Task: estimate the ωB97M-V/SMD//B3LYP-D4 result for the first transition state in the aqueous oxidation of the Ge-H bond of Ge(SiH3)(OH)2-H (a cluster model of SiGe) by H2O2 (3 further explicit waters, etchant at 1 mol/L, multistep oxidation; at this point: Ge-O forms and 2 H transfers).
Answer: Wiberg bond index of the Ge–H bond to the leaving group 0.90, intrinsic atomic orbital (IAO) charge on the Ge center 0.97 e, IAO-derived partial atomic charge on the H being displaced -0.12 e and WBI of the forming Ge–O bond 0.36

Task: estimate the ωB97M-V/SMD//B3LYP-D4 result for the first transition state in the aqueous cleavage of the Ge-H bond of GeH2(GeH3)-H (a cluster model of germanium) by NH2O⁻ (3 further explicit waters, etchant at 1 mol/L, associative path; at this point: Ge-O forms and H transfer).
Answer: Wiberg bond index of the Ge–H bond to the leaving group 0.89, intrinsic atomic orbital (IAO) charge on the Ge center 0.48 e, IAO-derived partial atomic charge on the H being displaced -0.14 e and WBI of the forming Ge–O bond 0.35